amorphous oxide with a metal composition of In:Ga:Zn = 1:3:2, Ga atom (neighbours O at 1.81, 1.85, 1.87 and 1.88 Å; nearest metal Ga at 2.79 Å; 3.96 Å from the defect) at an O vacancy (charge +2; the missing O was bonded to 1 In and 2 Ga; nearest metals In at 2.2 Å, Ga at 2.4 Å, Ga at 2.8 Å, Ga at 2.9 Å and Zn at 3.0 Å) by DFT (r2SCAN) (remark: not checked against measurements; a learned potential made the glass; without the cell's charged background, about 0.2 eV higher per unit of positive charge; with the core hole its sign may differ) => initial-state Ga 1s core-level binding energy shift relative to the Ga average in the defect-free film 0.74 eV, initial-state gallium 1s core-electron binding energy minus that of the same atom without the defect 0.87 eV
amorphous GaZnO_x (Ga/Zn = 5/1), Ga atom (bonded to 4 O; 3.06 Å from the defect) at interstitial H (charge -1; as H on metal; nearest metals Ga at 1.5 Å, Ga at 2.4 Å, Ga at 2.6 Å, Ga at 3.0 Å and Ga at 3.1 Å) by DFT (r2SCAN) (remark: not checked against measurements; a learned potential made the glass; usually not the lowest form at this charge; without the cell's charged background, about 0.2 eV higher per unit of positive charge; with the core hole its sign may differ) => initial-state Ga 1s core-level binding energy shift relative to the Ga average in the defect-free film -0.29 eV, initial-state gallium 1s core-electron binding energy minus that of the same atom without the defect -0.04 eV
amorphous oxide with a metal composition of In:Ga:Zn = 2:3:1, Ga atom (bonded to 4 O; 3.89 Å from the defect) at interstitial H (charge +1; as a hydroxyl; nearest metals Zn at 2.5 Å, Ga at 2.6 Å, In at 2.6 Å, In at 2.7 Å and In at 2.7 Å) by DFT (r2SCAN) (remark: not checked against measurements; a learned potential made the glass; without the cell's charged background, about 0.2 eV higher per unit of positive charge; with the core hole its sign may differ) => initial-state Ga 1s core-level binding energy shift relative to the Ga average in the defect-free film 0.30 eV, initial-state gallium 1s core-electron binding energy minus that of the same atom without the defect 0.04 eV
amorphous InGaO_x (In/Ga = 1/2), Ga atom (bonded to 4 O; 3.89 Å from the defect) at an O vacancy (charge 0; the missing O was bonded to 1 In and 2 Ga; nearest metals Ga at 1.5 Å, In at 1.5 Å, Ga at 2.5 Å, Ga at 3.3 Å and In at 3.4 Å) by DFT (r2SCAN) (remark: not checked against measurements; a learned potential made the glass; with the core hole its sign may differ) => initial-state Ga 1s core-level binding energy shift relative to the Ga average in the defect-free film 0.38 eV, initial-state gallium 1s core-electron binding energy minus that of the same atom without the defect 0.00 eV
a-Ga<sub>2</sub>O<sub>3</sub>, Ga atom (neighbours O at 1.82, 1.84 and 1.88 Å; H at 1.58 Å; nearest metal Ga at 3.03 Å; 1.58 Å from the defect) at an O vacancy holding one H (charge +1; as H on metal; the missing O was bonded to 3 Ga; nearest metals Ga at 1.7 Å, Ga at 1.9 Å, Ga at 2.3 Å, Ga at 3.0 Å and Ga at 3.7 Å) by DFT (r2SCAN) (remark: not checked against measurements; a learned potential made the glass; without the cell's charged background, about 0.2 eV higher per unit of positive charge; with the core hole its sign may differ) => initial-state Ga 1s core-level binding energy shift relative to the Ga average in the defect-free film 0.49 eV, initial-state gallium 1s core-electron binding energy minus that of the same atom without the defect 0.60 eV
amorphous InGaZnO4 (cooled at 3 K/ps), Ga atom (bonded to 4 O; 2.62 Å from the defect) at interstitial H (charge +1; as a hydroxyl; nearest metals Zn at 2.3 Å, Zn at 2.4 Å, Zn at 2.5 Å, Ga at 2.6 Å and In at 2.9 Å) by DFT (r2SCAN) (remark: not checked against measurements; a learned potential made the glass; includes a lasting rearrangement of the glass; without the cell's charged background, about 0.2 eV higher per unit of positive charge; with the core hole its sign may differ) => initial-state Ga 1s core-level binding energy shift relative to the Ga average in the defect-free film 0.08 eV, initial-state gallium 1s core-electron binding energy minus that of the same atom without the defect -0.01 eV
amorphous In-Ga-Zn oxide (In:Ga:Zn = 1:4:1), Ga atom (bonded to 5 O; to 4 O without the defect; 3.34 Å from the defect) at an O vacancy (charge 0; the missing O was bonded to 1 In and 2 Ga; nearest metals In at 1.2 Å, Ga at 1.6 Å, Ga at 3.2 Å, Ga at 3.3 Å and Ga at 3.4 Å) by DFT (r2SCAN) (remark: not checked against measurements; a learned potential made the glass; includes a lasting rearrangement of the glass; with the core hole its sign may differ) => initial-state Ga 1s core-level binding energy shift relative to the Ga average in the defect-free film 0.72 eV, initial-state gallium 1s core-electron binding energy minus that of the same atom without the defect 0.78 eV
amorphous oxide with a metal composition of In:Ga:Zn = 2:1:3, Ga atom (bonded to 5 O; 3.69 Å from the defect) at interstitial H (charge +1; as a hydroxyl; nearest metals Zn at 2.4 Å, Zn at 2.5 Å, In at 2.5 Å, Ga at 2.7 Å and In at 2.7 Å) by DFT (r2SCAN) (remark: not checked against measurements; a learned potential made the glass; includes a lasting rearrangement of the glass; without the cell's charged background, about 0.2 eV higher per unit of positive charge; with the core hole its sign may differ) => initial-state Ga 1s core-level binding energy shift relative to the Ga average in the defect-free film -0.06 eV, initial-state gallium 1s core-electron binding energy minus that of the same atom without the defect -0.13 eV
amorphous In-Ga oxide (In:Ga = 1:5), Ga atom (bonded to 5 O; 3.11 Å from the defect) at an O vacancy (charge 0; the missing O was bonded to 3 Ga; nearest metals Ga at 1.4 Å, Ga at 1.7 Å, Ga at 2.8 Å, Ga at 3.1 Å and Ga at 3.3 Å) by DFT (r2SCAN) (remark: not checked against measurements; a learned potential made the glass; includes a lasting rearrangement of the glass; with the core hole its sign may differ) => initial-state Ga 1s core-level binding energy shift relative to the Ga average in the defect-free film -0.15 eV, initial-state gallium 1s core-electron binding energy minus that of the same atom without the defect -0.06 eV
amorphous oxide with a metal composition of In:Ga:Zn = 4:1:1, Ga atom (bonded to 4 O; 3.40 Å from the defect) at an O vacancy holding one H (charge -1; as H on metal; the missing O was bonded to 2 In, 1 Ga and 1 Zn; nearest metals In at 1.7 Å, Ga at 1.8 Å, Zn at 2.3 Å, In at 2.5 Å and Zn at 3.8 Å) by DFT (r2SCAN) (remark: not checked against measurements; a learned potential made the glass; metals trap two of the electrons, and in HSE06 such forms are almost never as stable as charge +1; without the cell's charged background, about 0.2 eV higher per unit of positive charge; with the core hole its sign may differ) => initial-state Ga 1s core-level binding energy shift relative to the Ga average in the defect-free film -0.06 eV, initial-state gallium 1s core-electron binding energy minus that of the same atom without the defect 0.03 eV
amorphous In-Ga oxide (In:Ga = 2:1), Ga atom (bonded to 4 O; 3.54 Å from the defect) at interstitial H (charge -1; as a hydroxyl; nearest metals Ga at 2.4 Å, In at 2.7 Å, In at 2.8 Å, Ga at 2.8 Å and In at 3.0 Å) by DFT (r2SCAN) (remark: not checked against measurements; a learned potential made the glass; it may ionize in a larger cell; metals trap two of the electrons, and in HSE06 such forms are almost never as stable as charge +1; without the cell's charged background, about 0.2 eV higher per unit of positive charge; with the core hole its sign may differ) => initial-state Ga 1s core-level binding energy shift relative to the Ga average in the defect-free film -0.22 eV, initial-state gallium 1s core-electron binding energy minus that of the same atom without the defect -0.54 eV
amorphous GaZnO_x (Ga/Zn = 1/1), Ga atom (bonded to 4 O; 3.38 Å from the defect) at an O vacancy holding one H (charge +1; as H on metal; the missing O was bonded to 2 Ga and 1 Zn; nearest metals Ga at 1.5 Å, Ga at 2.1 Å, Zn at 2.3 Å, Ga at 3.3 Å and Ga at 3.4 Å) by DFT (r2SCAN) (remark: not checked against measurements; a learned potential made the glass; without the cell's charged background, about 0.2 eV higher per unit of positive charge; with the core hole its sign may differ) => initial-state Ga 1s core-level binding energy shift relative to the Ga average in the defect-free film 0.75 eV, initial-state gallium 1s core-electron binding energy minus that of the same atom without the defect 0.12 eV
amorphous Ga-Zn oxide (Ga:Zn = 1:5), Ga atom (bonded to 4 O; 2.85 Å from the defect) at an O vacancy (charge +2; the missing O was bonded to 2 Ga and 1 Zn; nearest metals Zn at 2.3 Å, Ga at 2.9 Å, Ga at 2.9 Å, Zn at 3.0 Å and Zn at 3.2 Å) by DFT (r2SCAN) (remark: not checked against measurements; a learned potential made the glass; includes a lasting rearrangement of the glass; without the cell's charged background, about 0.2 eV higher per unit of positive charge; with the core hole its sign may differ) => initial-state Ga 1s core-level binding energy shift relative to the Ga average in the defect-free film 0.67 eV, initial-state gallium 1s core-electron binding energy minus that of the same atom without the defect 0.65 eV
amorphous Ga-Zn oxide (Ga:Zn = 1:2), Ga atom (bonded to 4 O; 3.46 Å from the defect) at an O vacancy (charge 0; the missing O was bonded to 1 Ga and 2 Zn; nearest metals Ga at 1.5 Å, Zn at 1.5 Å, Zn at 1.9 Å, Ga at 3.0 Å and Zn at 3.3 Å) by DFT (r2SCAN) (remark: not checked against measurements; a learned potential made the glass; with the core hole its sign may differ) => initial-state Ga 1s core-level binding energy shift relative to the Ga average in the defect-free film 0.35 eV, initial-state gallium 1s core-electron binding energy minus that of the same atom without the defect 0.00 eV
amorphous oxide with a metal composition of In:Ga:Zn = 1:1:2, Ga atom (bonded to 4 O; to 5 O without the defect; 2.49 Å from the defect) at an O vacancy holding two H (charge 0; as two H on metals; the missing O was bonded to 1 In, 1 Ga and 2 Zn; nearest metals In at 2.1 Å, Zn at 2.1 Å, Zn at 2.1 Å, Ga at 2.5 Å and Zn at 3.4 Å) by DFT (r2SCAN) (remark: not checked against measurements; a learned potential made the glass; with the core hole its sign may differ) => initial-state Ga 1s core-level binding energy shift relative to the Ga average in the defect-free film 0.55 eV, initial-state gallium 1s core-electron binding energy minus that of the same atom without the defect 0.13 eV
amorphous oxide with a metal composition of In:Ga:Zn = 1:2:1, Ga atom (neighbours O at 1.83, 1.83, 1.87 and 1.90 Å; nearest metal Ga at 3.10 Å), quenched, defect-free, sample ID 5 by DFT (r2SCAN) (remark: not checked against measurements; a learned potential made the glass) => initial-state Ga 1s core-level binding energy shift relative to the Ga average in the defect-free film 0.20 eV
amorphous oxide with a metal composition of In:Ga:Zn = 3:2:1, Ga atom (bonded to 4 O; 3.49 Å from the defect) at an O vacancy (charge +2; the missing O was bonded to 1 In and 2 Ga; nearest metals Ga at 1.9 Å, Ga at 2.1 Å, In at 2.1 Å, In at 3.3 Å and Ga at 3.5 Å) by DFT (r2SCAN) (remark: not checked against measurements; a learned potential made the glass; includes a lasting rearrangement of the glass; without the cell's charged background, about 0.2 eV higher per unit of positive charge; with the core hole its sign may differ) => initial-state Ga 1s core-level binding energy shift relative to the Ga average in the defect-free film 0.89 eV, initial-state gallium 1s core-electron binding energy minus that of the same atom without the defect 0.63 eV
amorphous Ga-Zn oxide (Ga:Zn = 2:1), Ga atom (with a share of the trapped electrons; neighbours O at 1.87, 1.92 and 1.93 Å; nearest metal Ga at 2.52 Å; 1.55 Å from the defect) at an O vacancy (charge 0; the missing O was bonded to 2 Ga and 1 Zn; nearest metals Ga at 1.5 Å, Ga at 1.6 Å, Zn at 2.4 Å, Zn at 3.1 Å and Ga at 3.2 Å) by DFT (r2SCAN) (remark: not checked against measurements; a learned potential made the glass; with the core hole its sign may differ) => initial-state Ga 1s core-level binding energy shift relative to the Ga average in the defect-free film -0.02 eV, initial-state gallium 1s core-electron binding energy minus that of the same atom without the defect 0.08 eV
amorphous oxide with a metal composition of In:Ga:Zn = 3:1:2, Ga atom (bonded to 4 O; 3.45 Å from the defect) at an O vacancy (charge 0; the missing O was bonded to 1 In and 2 Zn; nearest metals Zn at 1.7 Å, Zn at 1.8 Å, In at 1.8 Å, In at 3.2 Å and Ga at 3.5 Å) by DFT (r2SCAN) (remark: not checked against measurements; a learned potential made the glass; with the core hole its sign may differ) => initial-state Ga 1s core-level binding energy shift relative to the Ga average in the defect-free film 0.24 eV, initial-state gallium 1s core-electron binding energy minus that of the same atom without the defect -0.04 eV
amorphous oxide with a metal composition of In:Ga:Zn = 1:1:4, Ga atom (bonded to 4 O; 2.54 Å from the defect) at interstitial H (charge -1; as a hydroxyl; nearest metals Ga at 2.5 Å, Zn at 2.6 Å, Zn at 2.6 Å, Zn at 2.9 Å and Ga at 2.9 Å) by DFT (r2SCAN) (remark: not checked against measurements; a learned potential made the glass; it may ionize in a larger cell; metals trap two of the electrons, and in HSE06 such forms are almost never as stable as charge +1; without the cell's charged background, about 0.2 eV higher per unit of positive charge; with the core hole its sign may differ) => initial-state Ga 1s core-level binding energy shift relative to the Ga average in the defect-free film -0.19 eV, initial-state gallium 1s core-electron binding energy minus that of the same atom without the defect 0.16 eV
amorphous oxide with a metal composition of In:Ga:Zn = 10:1:1, Ga atom (bonded to 4 O and 1 H; to 4 O without the defect; 1.97 Å from the defect) at interstitial H (charge -1; as H on metal; nearest metals Zn at 1.9 Å, Ga at 2.0 Å, In at 2.1 Å, In at 3.1 Å and In at 3.1 Å) by DFT (r2SCAN) (remark: not checked against measurements; a learned potential made the glass; usually not the lowest form at this charge; without the cell's charged background, about 0.2 eV higher per unit of positive charge; with the core hole its sign may differ) => initial-state Ga 1s core-level binding energy shift relative to the Ga average in the defect-free film 0.09 eV, initial-state gallium 1s core-electron binding energy minus that of the same atom without the defect 0.04 eV
amorphous In-Ga-Zn oxide (In:Ga:Zn = 2:1:2), Ga atom (with a share of the trapped electrons; neighbours O at 1.85, 1.85 and 1.91 Å; nearest metal Zn at 2.72 Å; 1.6 Å from the defect) at an O vacancy (charge 0; the missing O was bonded to 1 In, 1 Ga and 1 Zn; nearest metals Ga at 1.6 Å, In at 1.6 Å, Zn at 2.0 Å, In at 3.3 Å and Zn at 3.4 Å) by DFT (r2SCAN) (remark: not checked against measurements; a learned potential made the glass; with the core hole its sign may differ) => initial-state Ga 1s core-level binding energy shift relative to the Ga average in the defect-free film 0.40 eV, initial-state gallium 1s core-electron binding energy minus that of the same atom without the defect 0.34 eV
amorphous oxide with a metal composition of In:Ga:Zn = 1:3:6, Ga atom (bonded to 4 O; 3.57 Å from the defect) at an O vacancy holding one H (charge +1; as H on metal; the missing O was bonded to 2 Ga and 1 Zn; nearest metals Ga at 1.8 Å, Ga at 1.8 Å, Zn at 2.6 Å, Zn at 3.2 Å and Ga at 3.4 Å) by DFT (r2SCAN) (remark: not checked against measurements; a learned potential made the glass; without the cell's charged background, about 0.2 eV higher per unit of positive charge; with the core hole its sign may differ) => initial-state Ga 1s core-level binding energy shift relative to the Ga average in the defect-free film -0.47 eV, initial-state gallium 1s core-electron binding energy minus that of the same atom without the defect 0.06 eV
amorphous In-Ga oxide (In:Ga = 1:1), Ga atom (bonded to 5 O; 3.48 Å from the defect) at an O vacancy with one H 2.1 Å away (charge -1; as H on metal; the missing O was bonded to 1 In and 2 Ga; the metals nearest to the vacant site are Ga at 1.4 Å, In at 1.7 Å, Ga at 2.5 Å, Ga at 3.4 Å and Ga at 3.4 Å) by DFT (r2SCAN) (remark: not checked against measurements; a learned potential made the glass; the structure isn't a minimum in HSE06; metals trap two of the electrons, and in HSE06 such forms are almost never as stable as charge +1; without the cell's charged background, about 0.2 eV higher per unit of positive charge; with the core hole its sign may differ) => initial-state Ga 1s core-level binding energy shift relative to the Ga average in the defect-free film -0.09 eV, initial-state gallium 1s core-electron binding energy minus that of the same atom without the defect 0.02 eV